According to LDA (VWN), Ti4SnC2Se in P-6m2, No. 187 (at 20 GPa) has a computed energy band gap of 0.0 eV.
At the r2SCAN+D3(BJ)-ATM level, SnPt2S3Se3 in P3m1, No. 156 (-2.4% biaxial strain in the (0001) plane) shows a CBM effective mass of 0.50 m_e.
According to DFT (PBEsol), Ti5Mg4 in I4/mmm has a density of states within about 0.2 eV of the Fermi energy of 0.975 states/eV per atom, a spin polarization ratio near the Fermi energy of -6.84 % and a maximum local spin moment of 0.411 μB.
At the r2SCAN meta-GGA level, MgScSn6 in P4/mmm, No. 123 (remark: doubtful) shows a density of states within about 0.2 eV of the Fermi energy of 0.393 states/eV per atom.
At the DFT (PBEsol) level, Mn2Al in I4/mmm, No. 139 (-1% biaxial strain in the (110) plane) shows a V/N of 11 Å³/atom.
At the WC level, Na2LiMnH6 in P-3m1, No. 164 shows a net spin moment of 0.2 μB/atom.
According to LAK, Fe6SnSi in R-3m (remark: doubtful) has a V/N of 13 Å³/atom.
According to PET-OMAD-S (machine-learned potential), ordered InP0.4Sb0.6 in Imm2, No. 44 (remark: without LO-TO splitting) has an ω_max(Γ) of 310 cm^-1.
At the PET-OMat-S (machine-learned potential) level, Pt2Ge in P63/mmc, No. 194 shows a ΔEf of -0.2 eV per atom.
According to MACE-MPA-0 (machine-learned potential), Ru2Rh4CoCu in C222, No. 21 has a Voigt–Reuss–Hill shear modulus of 122.6 GPa, an E_Hill of 316.9 GPa, a Hill-averaged Poisson ratio of 0.292, a longitudinal wave velocity of the polycrystalline aggregate of 6.077 km/s, a transverse wave speed cT in a polycrystalline solid of 3.292 km/s and a ΘD (elastic) of 459.3 K.
According to DFT (PBEsol), Cr4AgHgSe8 in F-43m has a lowest optical phonon frequency at Γ (imaginary shown as negative) of 56.72 cm^-1.
According to MACE-MPA-0 (machine-learned potential), BaAuAlF6 in P312, No. 149 (at 1.5 GPa) has a V/N of 17 Å³/atom.
At the PET-MAD-S 1.6 (machine-learned potential) level, Sr2CdAuZn4 in Pm shows a bulk modulus of 48 GPa.
At the PET-OMAD-S (machine-learned potential) level, Y2Zn2Tl in P4/mbm shows a lowest optical phonon frequency at Γ (imaginary shown as negative) of 39.58 cm^-1.
According to HSE06 hybrid DFT, Mg2BeZn2Te5 in I-4m2, No. 119 (-0.8% uniaxial strain along [110]) (remark: doubtful: the cell may not be fully relaxed) has a computed energy band gap of 2.7 eV.
At the B3LYP level, Hg4P6N12S in I-43m, No. 217 shows a computed minimum direct band gap of 3.720 eV.
According to OFR2, cesium hexafluororhenate(IV) in P-3m1, No. 164 has a maximum local spin moment of 2.498 μB.
According to HSE06 hybrid DFT, Ti4Rh4Sb3As in P-43m, No. 215 has a ΔEf of -1.1 eV per atom.
At the r2SCAN meta-GGA level, ordered Ta0.5Nb0.5N in Pmm2, No. 25 (Pmm2 order with 25% unlike pairs) shows a V/N of 11 Å³/atom.
At the DD-r2SCANH level, Ca2MnO3 in Immm, No. 71 (+3.6% uniaxial strain along [010]) shows a net spin moment of 0.0 μB/atom.
At the TASK level, IrBiS in P213, No. 198 shows a CBM effective mass of 0.40 m_e.
According to MACE-MPA-0 (machine-learned potential), VSnO2 in R-3m, No. 166 has a lowest optical phonon frequency at Γ (imaginary shown as negative) of 57.29 cm^-1.
At the r2SCAN+D3(BJ) level, Sr4CaCu in P4/mmm, No. 123 (remark: doubtful) shows a density of states within about 0.2 eV of the Fermi energy of 1.045 states/eV per atom.
According to r2SCAN+SOC, Au6In2Bi in C2/m, No. 12 has a ΔEf of 0.0 eV per atom.